Simulation summary

Formula  Space group  Functional  Result
As$_2$Li$_2$MgZn  P$\bar{4}$m2  PBEsol  highest zone-centre vibration of the computed cell 407.0 cm⁻¹; energy of mixing from LiMgAs and LiZnAs in the F-43m structure 16.73 meV/atom
FeNi$_2$Pt  F222  EAM (force field)  highest zone-centre vibration of the computed cell 280.3 cm⁻¹
Al$_3$Ga$_5$S$_{14}$Sr$_2$  P1  PBEsol  highest zone-centre vibration of the computed cell 501.7 cm⁻¹; energy of mixing from SrGa4S7 and SrAl4S7 in the C2/c structure 0.927 meV/atom
BiCoK$_3$MgO$_6$  C2  HSE06  highest zone-centre vibration of the computed cell 560.9 cm⁻¹; largest spin moment on one atom 2.720 μB; energy of mixing from K3Mg2BiO6 and K3Co2BiO6 in the C2/m structure -1.300 meV/atom
AlFe$_3$Ga$_2$Ni$_3$Ta$_3$  Imm2  SevenNet-0 (machine-learned potential)  highest zone-centre vibration of the computed cell 299.3 cm⁻¹; energy of mixing from TaFeNiAl and TaFeNiGa in the F-43m structure -3.555 meV/atom
OS$_5$SrTa$_2$  Cm  r2SCAN  highest zone-centre vibration of the computed cell 554.3 cm⁻¹
S$_2$Si  Fdd2  r2SCAN  highest zone-centre vibration of the computed cell 601.2 cm⁻¹
ordered Sn$_{0.25}$Si$_{0.75}$O$_2$  P3  PBEsol  highest zone-centre vibration of the computed cell 1202 cm⁻¹
AgCd$_4$Ga$_2$NaSe$_8$  Pm  HSE06  highest zone-centre vibration of the computed cell 258.1 cm⁻¹; energy of mixing from AgCd2GaSe4 and NaCd2GaSe4 in the Pmn21 structure 1.918 meV/atom
CsO$_2$PS  Immm  MACE-MPA-0+D3(BJ) (machine-learned potential)  highest zone-centre vibration of the computed cell 1157 cm⁻¹
InRh$_4$V$_4$Zn$_3$  I4mm  PET-MAD-S 1.6 (machine-learned potential)  highest zone-centre vibration of the computed cell 325.6 cm⁻¹
Al$_2$CuSiSr  C2  PET-OMat-S (machine-learned potential)  highest zone-centre vibration of the computed cell 368.4 cm⁻¹